Simulation summary

Q: What does DFT (r2SCAN) give for brittle cleavage parallel to the (001) crystallographic plane of tantalum phosphide (I4_1md) (isostructural with NbAs, split between atomic planes initially 1.90 Å apart, exposing Ta on one face and P on the opposite face) (remark: not checked against measurements; r2SCAN probably overstates the clean faces' magnetism)?
A: The rigid work of separation (both faces together, unrelaxed) is 5.38 J/m², the peak traction (in rigid separation) is 39.0 GPa, the opening at the peak traction is 0.6 Å and the rigid work of separation per broken bond is 1.85 eV.

Task: estimate the G0W0@ωB97X-D3(BJ)//ωB97X-D3(BJ) result for gaseous SiCl2(OH)2 (name: dichlorodihydroxysilane).
Answer: binding energy of occupied level 1 (counted from the highest, with levels of like energy grouped) 11.9 eV, binding energy of occupied level 2 (counted from the highest, with levels of like energy grouped) 12.2 eV, binding energy of occupied level 3 (counted from the highest, with levels of like energy grouped) 12.5 eV, binding energy of occupied level 4 (counted from the highest, with levels of like energy grouped) 12.9 eV, binding energy of occupied level 5 (counted from the highest, with levels of like energy grouped) 13.0 eV and binding energy of occupied level 6 (counted from the highest, with levels of like energy grouped) 13.6 eV

Task: estimate the PBEsol on rescaled r²SCAN geometries result for a free-standing 1.16 nm thick (110) film of Al2Sc (Fd-3m) (9 atomic layers, both faces Al-terminated).
Answer: density of states at the Fermi level 0.666 states/(eV atom)

Task: estimate the DFT (PBEsol) result for an isolated Al adatom on Pd(100) (remark: the same calculation in r2SCAN+rVV10 missed its lab check on metal adatoms).
Answer: adsorption energy from the free atom (negative if bound) -5.847 eV